Simulation summary

At the PBE+D3(BJ) level, a sheet of ordered W0.25Mo0.75S2 [Cm, No. 8] (1 monolayer) shows an electron affinity of 4.07 eV.
According to HSE06@PBE, the (11-20) facet of Cd2ZnTe3 [P3m1, No. 156] (slab thickness = 9.2 Å) has an electron affinity of 3.63 eV.
According to DFT-HSE06, the (010) facet of MgCdZn2S4 [Cm, No. 8] (slab thickness = 3.9 Å) has an electron affinity of 2.96 eV.
According to PBE+D3, the (100) surface of In4AlP2As3 [I-4m2] (8.4 Å film) has an electron affinity of 3.90 eV.
At the DFT (LDA) level, the (100) facet of lithium manganese phosphate [I-4, No. 82] (slab thickness = 12.1 Å) shows an electron affinity of 4.41 eV.
According to RPBE, a sheet of 3R-molybdenum disulfide [R3m, No. 160] (1 monolayer) has an electron affinity of 4.05 eV. Experiment gives MoS2 (P63/mmc) an electron affinity of 4 eV.
At the DFT-PBEsol level, the (001) surface of rock-salt NaF [Fm-3m] (4.7 Å film) shows an electron affinity of 1.11 eV.
According to rev-vdW-DF2, a sheet of CrOCl [Pmmn] (1 layer) has an electron affinity of 5.15 eV.
According to DFT-PBEsol, the (10-10) facet of wurtzite magnesium selenide [P63mc, No. 186] (slab thickness = 7.3 Å) has an electron affinity of 3.60 eV.
At the HSE06@PBE level, a sheet of Sb4Se5S [Pmn21] (2 layers) shows an electron affinity of 4.05 eV.
According to DFT-PBEsol, the (010) facet of CdHg2Te3 [Imm2, No. 44] (slab thickness = 6.9 Å) has an electron affinity of 4.06 eV.
At the DFT-HSE06 level, a sheet of HfSSe (remark: doubtful) shows an electron affinity of 4.75 eV.
According to r2SCAN+rVV10, a sheet of ordered W0.5Mo0.5Te2 [Pmma, No. 51] (1 monolayer) has an electron affinity of 3.73 eV.
At the PBE+D3(BJ) level, a sheet of WMoSSe3 [Pmn21, No. 31] (4 layers thick) (remark: doubtful) shows an electron affinity of 3.67 eV.
At the DFT-r2SCAN level, the (010) surface of FeB-type LaSi [Pnma] (4.0 Å film) shows an electron affinity of 2.23 eV.
At the DFT-PBEsol level, a (11-20) film of ordered Mg0.5Zn0.5Se (~8 Å thick) shows an electron affinity of 3.66 eV.